DFT results

| compound | space group | system | functional | work function Φ [eV] |
|---|---|---|---|---|
| Nb2Mo3 | R-3m | (0001) face, 9.2 Å thin film | DFT-PBEsol | 4.01 |
| Si4C | I4_1/amd | (101) face, 10.4 Å thin film | BEEF-vdW | 5.28 |